According to hybrid DFT (HSE06), the strontium lead fluoride SrPbF<sub>6</sub> in No. 148 (remark: doubtful) has a hole effective mass m<sub>h</sub>* harmonically averaged over directions of 2.661 mₑ. At the MS-PBEl level, Pb<sub>4</sub>CdS<sub>2</sub>Se<sub>3</sub> in No. 166 shows a hole effective mass m<sub>h</sub>* harmonically averaged over directions of 0.217 mₑ.